Crystal	Symmetry	System	Functional	Remark	Surface energy γ [J m-2]	lab value
Hg2Na (10-10) surface	P6/mmm, no. 191	thickness t = 4.5 Å	LDA	doubtful: it includes the strain energy of another functional's geometry	0.61	-
Mo6C5 (110) surface	C2/m, no. 12	thickness t = 13.3 Å	r2SCAN	doubtful: it includes the strain energy of another functional's geometry	1.95	-
ordered In0.5Ga0.5N (010) surface	Pmc21, no. 26	thickness t = 5.8 Å	PBEsol	-	1.45	-
B20-type MnGe (001) surface	-	thickness t = 7.1 Å	LDA	doubtful: it includes the strain energy of another functional's geometry	1.86	-
FeLaSi (100) surface	P4/nmm, no. 129	thickness t = 4.0 Å	revPBE	doubtful: it includes the strain energy of another functional's geometry	1.22	-
GaMo4S8 (001) surface	F-43m, no. 216	thickness t = 9.7 Å	AM05	doubtful: it includes the strain energy of another functional's geometry	0.50	-
hexagonal close-packed Tc (10-10) surface	-	thickness t = 7.1 Å	PBEsol	-	2.95	-
anti-CdI2-type Ta2C (10-10) surface	-	thickness t = 10.7 Å	rev-vdW-DF2	doubtful: it includes the strain energy of another functional's geometry	4.03	-
D019 AlZr3 (0001) surface	-	thickness t = 7.5 Å	optB86b-vdW	doubtful: it includes the strain energy of another functional's geometry	1.95	-
AlInPSb (11-20) surface	P3m1, no. 156	thickness t = 4.3 Å	PET-OMAD-S (machine-learned potential)	-	0.52	-
Al2CuIr (110) surface	Cmme, no. 67	thickness t = 8.7 Å	rev-vdW-DF2	doubtful: it includes the strain energy of another functional's geometry	1.83	-
Cu	Fm-3m	(110) surface, 8.9 Å film	PBEsol+D3(BJ)	doubtful: it includes the strain energy of another functional's geometry	2.84	Cu (Fm-3m): mean surface energy 1.78 J/m²